Computed values

formula & case & theory & remark & result \\
\hline
decomposition of adsorbed CCHCHC to adsorbed CHCHC and adsorbed atomic carbon on the Ir(211) surface & - & harmonic transition-state theory on RPBE//rev-vdW-DF2 & a much lower path may exist & 200 °C forward rate constant, log10(k/s⁻¹) 0.2; 300 °C forward rate constant, log10(k/s⁻¹) 2.4; 400 °C forward rate constant, log10(k/s⁻¹) 4.0; log10 of the backward rate constant in site⁻¹ s⁻¹ at 300 °C and unit coverages -0.6 \\
nitrogen at a Σ3 (112)[1-10] symmetrical tilt grain boundary in face-centered cubic copper & interstitial impurity, 1.6 impurity atoms per nm² & r²SCAN & - & minimum N-Cu distance 1.95 angstrom; N solute Bader net charge -1.22 e; increase in normal expansion over the pure, solute-free grain boundary 0.16 angstrom \\
wurtzite-type AlN with yttrium substituted on 8.33% of the cation sites & (0001) thin film under -3% biaxial strain, one quasirandom Al₄₄Y₄N₄₈ supercell & r2SCAN+rVV10 & this method missed its lab check & high-frequency relative permittivity ε∞ perpendicular to c 4.42; ε∞ parallel to c 4.65 \\
a-InGaZnO (In:Ga:Zn = 1:2:1) & Zn atom (bonded to 4 O; 2.35 Å from the defect) at interstitial H (charge -1; as a hydroxyl; nearest metals Zn at 2.3 Å, Zn at 2.4 Å, Ga at 2.5 Å, In at 2.7 Å and In at 3.0 Å) & r²SCAN & such values missed their lab check; a learned potential made the glass; metals trap two of the electrons, and in HSE06 such forms are almost never as stable as charge +1 & ⁶⁷Zn quadrupolar coupling constant C_Q 22.4 MHz; asymmetry ηQ of the quadrupole coupling tensor 0.87 \\
near-interfacial V_O defect containing 2 added F atoms, a-HfO₂ on a-In₂O₃ & z = 6.5 Å into amorphous In₂O₃, with z = 0 at interface 1 & r²SCAN & one site in one model; a lower structure may be missing; not checked against measurements & E_bind(2 F) referenced to free atoms, positive for binding, at EF = EV of a-In₂O₃ 7.12 eV; EB (positive = exothermic binding) from 2 atomic F, midgap EF in a-In₂O₃ 7.89 eV; binding energy against dissociation into 2 free F atoms (positive = bound), at EF = EC of amorphous In₂O₃ 9.01 eV \\
gaseous Ta(O)Me & name: methyloxotantalum & ωB97M-V//ωB97X-D3(BJ) & spin-contaminated & energy change on structural relaxation of the cation after vertical ionization -0.11 eV; anion relaxation energy (E_relaxed − E_neutral geometry) -0.07 eV \\
dissociative (e,2e) reaction of gas-phase NbF₅(C₂H₄) leading to neutral NbF₄(C₂H₄) and the F⁺ ion & - & B2GP-PLYP-D3(BJ)//ωB97X-D3(BJ) & not checked against measurements & thermochemical reaction threshold ΔE(0 K) 22.58 eV \\
[AsO₂(HO₂)₂]⁻(aq) & tetrahedral, singlet, ligand bound by 2 O, protonated at O ×2; ligand, in any protonation state: peroxide & B3LYP-D4/C-PCM with 12 explicit outer waters & - & average As–O(ligand) bond length 1.812 angstrom; mean bond length ⟨As–O_oxo⟩ 1.656 angstrom; H-bond count with outer waters (solute as donor) 2; number of H-bonds accepted by the solute from the outer waters 6 \\